formula, symmetry, case, theory, remark, result
WNi2, P6/mmm, -, MACE-MPA-0 (machine-learned potential), without LO-TO splitting, ω_max(Γ) 281 1/cm
Ti4Mo2Si5, C2/c, "Sb_Si defect (next to 4 Mo, 3 Si and 3 Ti), substituted fraction x = 1/20", vdW-DF-C09, doubtful: it includes the strain energy of another functional's geometry, substitution energy 1.99 eV